When Sr6SiGeO2 (space group Pmma, No. 51) (+2.4% biaxial strain in (001), no Poisson relaxation) is calculated with SevenNet-0 (machine-learned potential), the strain energy is 8.220 meV/atom and the average in-plane stress (tensile positive) is 1.982 GPa.
We ran SevenNet-l3i5 (machine-learned potential) on BaSrHf2O6 (space group P4/mmm, No. 123) ([110], [001] shear strain component = +4.5%) and found that its strain energy is 7.565 meV/atom and its shearing stress is 3.719 GPa.